First-principles data

Q: What does r²SCAN give for IrCo5Al2 [Amm2]?
A: The unit-cell edge length a is 4.214 Å, the unit cell dimension b is 4.994 Å and the unit cell dimension c is 9.068 Å.

Q: What does HSE give for the (11-20) surface of LaIrZn [P-6m2] (8.6 Å film)?
A: The work function Φ is 3.20 eV.

Q: What does PET-MAD-S 1.6 (machine-learned potential) give for trigonal SrRu$_{2}$O$_{6}$ (11$\bar{2}$0) [P$\bar{3}$1m] (7.9 Å thin film)?
A: The E$_{surf}$ is 0.94 J/m2.

Task: estimate the SOGGA result for the (0001) surface of Au7In6Sb2 [P-3m1] (18.7 Å film).
Answer: work function Φ 3.89 eV

Task: estimate the HSE result for In$_{Lu}$ in rhombohedral LiLuC$_{2}$O$_{6}$ [R$\bar{3}$] (on 1 of 4 sublattice sites) (remark: doubtful: it includes the strain energy of another functional's geometry).
Answer: energy of substitution 5.44 eV

Q: What does GGA-PBEsol give for monoclinic Cs$_{4}$PdPtTe$_{4}$ [C2/m] (remark: doubtful)?
A: The low-frequency dielectric constant is 10.6.

Q: What does HSE give for a neutral Au vacancy (site 4 of 4) in Au4InSi [P-1] (36-atom cell)?
A: The electronic density of states near the Fermi level (within about 0.4 eV) is 0.268 states/eV per atom.

Task: estimate the r²SCAN result for monoclinic ordered CaLaAg$_{4}$Si$_{3.5}$Ge$_{0.5}$ [Cm] (middle one of the dopant pairs).
Answer: minimum Ge–Ge separation 4.285 Å

Task: estimate the optB86b-vdW result for the (010) surface of SrSnS2 [Cm] (5.9 Å film).
Answer: electron affinity χ 2.22 eV

Q: What does r²SCAN give for neutral Zr$_{Sc}$ (site 2 of 3) in monoclinic Sc$_{5}$ZrP$_{6}$ [C2/m] (36-atom supercell)?
A: The electronic density of states near the Fermi level (within about 0.4 eV) is 0.221 states/eV per atom.

Q: What does GGA-PBEsol give for In8Al [I4/mmm] (remark: doubtful)?
A: The electronic density of states near the Fermi level (within about 0.2 eV) is 0.437 states/eV per atom.

Q: What does HSE give for Y2RhNiAl [Imm2]?
A: The calculated band gap E$_{g}$ is 0.00 eV.